Simulation summary

compound  space group  method  net magnetic moment [μB/atom]
V15OsB16  P-4m2  DFT-r2SCAN  0.00